Calculated properties

formula, system, method, remark, result
gaseous MoCl2(CO)⁺, "quartet, cation of: carbonyldichloromolybdenum", ωB97X-D3(BJ), -, zero-point energy 0.279 eV; lowest harmonic wavenumber ν̃_min 62 cm⁻¹; maximum harmonic vibrational wavenumber 2312 cm⁻¹
gaseous RuI3⁻, "quintet, anion of: ruthenium triiodide", ωB97X-D3(BJ), -, zero-point energy 0.044 eV
gaseous CoH2Cl⁺, "quartet, rearranged, cation of: chlorodihydridocobalt", ωB97X-D3(BJ), -, zero-point energy 0.406 eV
gaseous SiF(NH2)3⁺, "doublet, cation of: triaminofluorosilane", ωB97X-D3(BJ), -, zero-point energy 2.248 eV
gaseous GaMe(O2CH), name: (formato)(methyl)gallium, ωB97X-D3(BJ), -, zero-point energy 1.618 eV
gaseous WF2, name: tungsten difluoride, ωB97X-D3(BJ), a ground state's spin is unsure, zero-point energy 0.100 eV
gaseous RhCp2, name: bis(cyclopentadienyl)rhodium, ωB97X-D3(BJ), -, zero-point energy 4.550 eV
gaseous AuMe(NH3)⁺, "doublet, cation of: ammine(methyl)gold", ωB97X-D3(BJ), -, zero-point energy 1.998 eV
gaseous Nb(SH)3⁺, "doublet, cation of: tris(sulfanyl)niobium", ωB97X-D3(BJ), -, zero-point energy 0.741 eV; lowest harmonic wavenumber ν̃_min 74 cm⁻¹; maximum harmonic vibrational wavenumber 2709 cm⁻¹
gaseous GeCl4(NHMe2)⁺, "doublet, in loosely held pieces, cation of: tetrachloro(dimethylamine)germanium", ωB97X-D3(BJ), -, zero-point energy 2.655 eV
gaseous Sc(SH)3⁻, "doublet, anion of: tris(sulfanyl)scandium", ωB97X-D3(BJ), -, zero-point energy 0.671 eV; lowest harmonic wavenumber ν̃_min 56 cm⁻¹; maximum harmonic vibrational wavenumber 2727 cm⁻¹
gaseous Ir(iPr-amd)⁻, "doublet, rearranged, anion of: (N,N'-diisopropylacetamidinato)iridium", ωB97X-D3(BJ), a ground state's spin is unsure, zero-point energy 6.634 eV
gaseous Ru(PhEt)(chd)⁻, "doublet, anion of: (1,3-cyclohexadiene)(ethylbenzene)ruthenium", ωB97X-D3(BJ), the ion is at best metastable, zero-point energy 7.638 eV
gaseous CHClI2⁻, "doublet, in loosely held pieces, anion of: chlorodiiodomethane", ωB97X-D3(BJ), -, zero-point energy 0.415 eV; lowest harmonic wavenumber ν̃_min 17 cm⁻¹; maximum harmonic vibrational wavenumber 3062 cm⁻¹
gaseous SiF2(NiPr2)⁺, "singlet, cation of: (diisopropylamido)difluorosilicon", ωB97X-D3(BJ), -, zero-point energy 5.511 eV
gaseous MoCpF, name: (cyclopentadienyl)fluoromolybdenum, ωB97X-D3(BJ), -, zero-point energy 2.332 eV